First-principles data

## AgSi in Immm
r²SCAN results
formation energy: 0.30 eV per atom

## YRbO2 in R-3m
PBEsol results
formation energy: -2.56 eV per atom